First-principles data

According to PBEsol, the (1 0 1) face of AlCu4 (space group I4/m, no. 87) (9.2 Å film) has an E_surf of 1.93 J/m².

According to PBEsol, the (1 0 0) face of InZrSc2 (space group I-4m2, no. 119) (8.7 Å film) has an E_surf of 1.45 J/m².

According to EAM (force field), the (1 1 0) face of Al4Ni5Zr (space group P4/mmm, no. 123) (6.1 Å film) has an E_surf of 1.42 J/m².

At the r2SCAN+rVV10 level, the (1 1 0) face of CdCoMnSi (space group P4mm, no. 99) (5.8 Å film) (remark: doubtful: it includes the strain energy of another functional's geometry) shows an E_surf of 1.61 J/m².

At the HSE06 level, the (1 0 0) face of CrMoW (space group P4/nmm, no. 129) (6.1 Å film) (remark: doubtful: it includes the strain energy of another functional's geometry) shows an E_surf of 3.81 J/m².

According to HISS+SOC, the (1 0 0) face of CuCsSe (space group Cmcm, no. 63) (10.9 Å film) (remark: doubtful: it includes the strain energy of another functional's geometry) has an E_surf of 0.24 J/m².

According to PET-OMAD-S (machine-learned potential), the (010) surface of IrAl3 (space group Pnma) (11.5 Å film) has an E_surf of 1.58 J/m².

At the r2SCAN+SOC level, the (11-20) face of CuNb2C (space group P63/mmc, no. 194) (7.8 Å film) (remark: doubtful: it includes the strain energy of another functional's geometry) shows an E_surf of 2.19 J/m².

According to optB88-vdW, the (1 0 0) face of Rh2LaP2 (space group I4/mmm, no. 139) (4.1 Å film) (remark: doubtful: it includes the strain energy of another functional's geometry) has an E_surf of 1.63 J/m².

According to SevenNet-l3i5 (machine-learned potential), the (1 1 0) face of WTi2 (space group I4/mmm, no. 139) (11.3 Å film) has an E_surf of 1.82 J/m².

According to MACE-MPA-0 (machine-learned potential), the (0001) face of Mo2Ti3 (space group R-3m, no. 166) (4.6 Å film) has an E_surf of 1.94 J/m².

According to HSE12, the (1 1 0) face of In2AuPd (space group P4/mmm, no. 123) (7.0 Å film) (remark: doubtful: it includes the strain energy of another functional's geometry) has an E_surf of 0.64 J/m².

According to WC, the (1 0 0) face of Sn5Mg2 (space group P4/mbm, no. 127) (10.4 Å film) (remark: doubtful: it includes the strain energy of another functional's geometry) has an E_surf of 0.53 J/m².

At the r2SCAN level, the (110) surface of MoPAs (space group C2/m) (8.9 Å film) shows an E_surf of 1.30 J/m².

At the vdW-DF3-opt1 level, the (0 1 0) face of PdIrNb2Si2 (space group Pmc21, no. 26) (22.0 Å film) (remark: doubtful: it includes the strain energy of another functional's geometry) shows an E_surf of 2.93 J/m².

According to optB88-vdW, the (1 0 1) face of GaRuSr (space group P4/nmm, no. 129) (3.8 Å film) (remark: doubtful: it includes the strain energy of another functional's geometry) has an E_surf of 1.04 J/m².

According to PBEsol, the (1 1 0) face of B19 PtTi (space group Pmma, no. 51) (4.7 Å film) has an E_surf of 1.80 J/m².

According to MS-PBEl, the (100) surface of Ti2Pt (space group I4/mmm) (11.0 Å film) (remark: doubtful: it includes the strain energy of another functional's geometry) has an E_surf of 2.38 J/m².

At the r2SCAN+SOC level, the (1 0 0) face of AlGa2N2P (space group Imm2, no. 44) (8.5 Å film) (remark: doubtful: it includes the strain energy of another functional's geometry) shows an E_surf of 1.06 J/m².

According to mBEEF, the (1 1 0) face of chalcopyrite AlGaAs2 (space group I-42d, no. 122) (6.0 Å film) (remark: doubtful: it includes the strain energy of another functional's geometry) has an E_surf of 0.81 J/m².

At the SevenNet-0 (machine-learned potential) level, the (1 0 0) face of Ba2Ca2SbBiS (space group I4mm, no. 107) (7.8 Å film) shows an E_surf of 0.36 J/m².

According to rVV10, the (0 0 1) face of CoIr (space group I41/amd, no. 141) (5.6 Å film) (remark: doubtful: it includes the strain energy of another functional's geometry) has an E_surf of 3.08 J/m².

According to vdW-DF3-opt2, the (010) surface of CaP4 (space group P21/c) (12.9 Å film) (remark: doubtful: it includes the strain energy of another functional's geometry) has an E_surf of 0.91 J/m².

At the r2SCAN level, the (10-11) face of Al2Y4La (space group R-3m, no. 166) (4.5 Å film) shows an E_surf of 1.29 J/m².